Simulation summary

Crystal	Symmetry	System	Theory	Result
Ta₂VC₃ (101̄0)	P3̄m1	8.1 Å film	DFT (PBE)	avg. NN distance r_NN 2.040 Å; slab thickness between the outermost nuclei 6.793 Å; smallest interatomic separation 1.944 Å
W₂MoS₅Se	Cm	2D slab, 2 layers	PBE+D3(BJ)	avg. NN distance r_NN 2.417 Å; vertical distance between the top and bottom atoms 9.445 Å; average interlayer spacing 6.122 Å
MoReSe₄	Cm	2D slab, 1 layer	PBE+D3(BJ)	avg. NN distance r_NN 2.516 Å; vertical distance between the top and bottom atoms 3.607 Å; lattice parameter along the a axis 3.205 Å; lattice constant b 5.714 Å
Sc₂Pt₃Si₂	-	(010) slab, about 9 Å thick, with Lu for the outermost Sc	DFT (PBEsol)	avg. NN distance r_NN 2.531 Å; vertical distance between the top and bottom atoms 7.187 Å; nearest-neighbour distance from a substitution site to the rest of the slab 2.829 Å
GeSiN2O	P21	(100) surface, 4.8 Å film	DFT (PBEsol)	avg. NN distance r_NN 1.668 Å; slab thickness between the outermost nuclei 3.296 Å; smallest interatomic separation 1.614 Å
CoNiTe₄ (101̄0)	P3̄m1	13.3 Å film	DFT (PBE)	avg. NN distance r_NN 2.514 Å; slab thickness between the outermost nuclei 12.08 Å; smallest interatomic separation 2.440 Å
CrFeSb₂ (101̄0)	P3̄m1	6.8 Å film	DFT (PBEsol)	avg. NN distance r_NN 2.541 Å; slab thickness between the outermost nuclei 5.568 Å; smallest interatomic separation 2.538 Å
MgZn₂O₃ (112̄0)	P3m1	4.9 Å film	DFT (PBE)	avg. NN distance r_NN 1.905 Å; slab thickness between the outermost nuclei 3.302 Å; smallest interatomic separation 1.861 Å
Nb₃CN₂ (010)	Immm	4.4 Å film	DFT (PBE)	avg. NN distance r_NN 2.154 Å; slab thickness between the outermost nuclei 2.674 Å; smallest interatomic separation 2.127 Å
AlPO₄ (001)	P2₁	4.5 Å film	DFT (PBEsol)	avg. NN distance r_NN 1.572 Å; slab thickness between the outermost nuclei 2.393 Å; smallest interatomic separation 1.527 Å
HfTiSi2	P21/m	(110) surface, 9.0 Å film	DFT (PBE)	avg. NN distance r_NN 2.507 Å; slab thickness between the outermost nuclei 7.804 Å; smallest interatomic separation 2.375 Å
SrAs (101̄0)	P6̄2m	7.1 Å film	DFT (PBEsol)	avg. NN distance r_NN 2.800 Å; slab thickness between the outermost nuclei 4.739 Å; smallest interatomic separation 2.510 Å